First-principles data

V2W2BC3 (Cm) / RPA@r2SCAN / E_form: 0.06 eV atom⁻¹
TaTi₅ (P6/mmm) / vdW-DF2 (remark: doubtful: it includes the strain energy of another functional's geometry) / E_form: 0.04 eV atom⁻¹
TaW₃N₄ (P6̄m2) / LDA (remark: doubtful: it includes the strain energy of another functional's geometry) / E_form: -0.98 eV atom⁻¹
Cs₂MgSn (Cmcm) / PBEsol+D3 / E_form: -0.20 eV atom⁻¹